At the hybrid DFT (HSE06) level, a tin atom occupying a gallium lattice site in alpha-gallium oxide in R-3c (remark: further charges may be stable) shows a charge-state transition level (0/+1) referenced to the VBM of 4.60 eV and a charge-state transition level (0/+1) under the CBM of 0.02 eV. Experimentally, Ga2O3 (β, C2/m) has a defect level below the conduction band of 10 meV (for Sn, donor, activation energy).

According to r2SCAN with HSE06 band edges, a carbon atom occupying an oxygen lattice site in orthorhombic Ba2Nb2O7 in Cmc2_1 (site 4a at 0 0.4 0.28) (remark: further charges may be stable) has an unpaired electron number in the q = +4 state of 0.00, an unpaired electron number in the q = +3 state of 1, an unpaired electron number in the q = +2 state of 0.00 and an unpaired electron number in the q = -2 state of 0.00.

According to DFT (r2SCAN), the (001) surface of MgMo2Si2 in P4/mbm (ending in MgSi2 over 2 Mo) has a workfunction of 4.52 eV.

According to DFT (r2SCAN), the (001) facet of monoclinic RhSiTe in P2_1/c (outermost layer Te, subsurface Si, from the bulk band edges) has a VBM depth below vacuum of 5.13 eV.